compound & space group & functional & result \\
\hline
Mg$_3$FeSi$_2$O$_8$ & P2$_1$/c, No. 14 & r²SCAN+U & E$_f$ -2.92 eV per atom \\
Ca5CdPb3 & P63/mcm & r2SCAN meta-GGA & interband contribution to ε$_2$ at 3 eV 8.4; interband contribution to ε$_2$ at 5 eV 5.0 \\
BaSrMg$_2$Bi$_4$ & I4mm, No. 107 & r²SCAN+rVV10 & Ba 5d partial density of states at the Fermi level per eV per Ba atom 0.35; Sr 4d partial density of states at the Fermi level per eV per Sr atom 0.25; Bi 6s partial density of states at the Fermi level per eV per Bi atom 0.004; Bi 6p partial density of states at the Fermi level per eV per Bi atom 0.21 \\
K3LaSi2O7 & P63/mmc & r2SCAN meta-GGA & n-type DOS effective mass 0.61 mₑ; N$_c$ at 300 K 1.2e+19 cm⁻³; gap to the next-higher conduction band 0.41 eV; hole effective mass 2.6 mₑ; valence-band density-of-states effective mass 4.1 mₑ; effective density of states for holes at T = 300 K 2.1e+20 cm⁻³ \\
Ti$_3$InAl$_2$ & P4/mmm, No. 123 & r2SCAN meta-GGA & Al quadrupolar coupling magnitude 7.89 MHz; frequency of the uppermost Al NQR line 2.37 MHz \\
Sc4C2ON & I-4m2 & r2SCAN meta-GGA & interband contribution to ε$_2$ at 0.5 eV 21; interband contribution to ε$_2$ at 0.75 eV 16; interband contribution to ε$_2$ at 1 eV 10; interband contribution to ε$_2$ at 1.25 eV 8.7; interband contribution to ε$_2$ at 1.5 eV 7.5; interband contribution to ε$_2$ at 2 eV 6.5 \\
ε-diiron nitride & - & r2SCAN meta-GGA & Fe 3d partial density of states at the Fermi level per eV per Fe atom 0.61; N 2p partial density of states at the Fermi level per eV per N atom 0.092 \\
C5H6Cl2GaN & P-1 & r²SCAN+rVV10 & average Bader volume per N atom 13.1 Å³; average Bader volume per H atom 6.9 Å³; average Bader volume per Ga atom 12.2 Å³; average Bader volume per C atom 10.7 Å³; average Bader volume per Cl atom 33.7 Å³ \\
Sr$_2$Ag$_3$InSn$_4$ & P$\bar{4}$m2, No. 115 & r2SCAN meta-GGA & unscreened intraband plasma energy 4.41 eV; smallest eigenvalue of the unscreened plasma frequency tensor 1.65 eV; position of the lowest plasmon resonance 11.65 eV; absorptance averaged over the solar spectrum in the opaque limit 43 %; visible light transmittance of a 10 nm film 23 %; spectral width of the hyperbolic regime 0.07 eV \\
La$_2$Mg$_4$RhPd & Amm2, No. 38 & r2SCAN meta-GGA & DOS at E$_F$ 0.60 per eV per atom \\
LaGeI & P$\bar{3}$m1, No. 164 & r²SCAN+rVV10 & smallest germanium–germanium separation d$_{min}$ 2.55 Å; NN La–Ge separation 3.18 Å; NN La–I separation 3.29 Å \\
La$_{11}$Mg$_9$Pd$_4$ & Cmmm, No. 65 & r2SCAN meta-GGA & NN La–Pd separation 3.01 Å; smallest magnesium–magnesium separation d$_{min}$ 3.18 Å; NN Mg–Pd separation 3.18 Å; NN La–Mg separation 3.38 Å \\
BaGeV2O8 & C2/m & HSE06 hybrid DFT & theoretical E$_g$ 4.67 eV \\
Sb$_6$O$_{13}$ & Imm2, No. 44 & r2SCAN meta-GGA & theoretical volume deformation potential of the minimum direct band gap -11.5 eV; bulk modulus (K) 126 GPa \\
MgNi$_2$Si & P6$_3$/mmc, No. 194 & r2SCAN meta-GGA & Ni 3d partial density of states at the Fermi level per eV per Ni atom 0.54; Si 3p partial density of states at the Fermi level per eV per Si atom 0.50 \\
TaS2 & R-3m & r²SCAN+rVV10 & average Bader volume per Ta atom 12.1 Å³; average Bader volume per S atom 23.8 Å³ \\